First-principles data

optPBE-vdW run on rhombohedral Mo2GaC (space group No. 160) finished: E_f = -0.14 eV/atom
AM05 run on tetragonal AlSc3Ru2 (space group No. 123) finished: electronic density of states near the Fermi level (within about 0.2 eV) = 0.503 states/eV per atom
HSE06 run on tetragonal HfAg2Au (space group No. 139) finished: lowest zone-center optical phonon frequency (negative if imaginary) = 96.56 cm-1
r2SCAN run on monoclinic MgHg2BeZn2S6 (space group No. 8) finished: average high-frequency dielectric constant = 5.847, static refractive index n(0) averaged over directions = 2.418
r2SCAN+SOC run on tetragonal Ta4Nb4NiPd3 (space group No. 107) finished: average volume per atom = 16.6 Å^3/atom
r2SCAN run on tetragonal Al6PAs5 (space group No. 115), under 2 GPa pressure finished: calculated E_gap = 1.68 eV
PBEsol run on tetragonal Mg6LaZr (space group No. 123) (remark: without LO-TO splitting) finished: highest Γ-point phonon frequency = 264 cm-1
HSE06+D3(BJ) run on trigonal ZrSn2S3Se3 (space group No. 156), -0.5% isotropic strain within the (0001) plane (remark: without LO-TO splitting) finished: highest Γ-point phonon frequency = 352 cm-1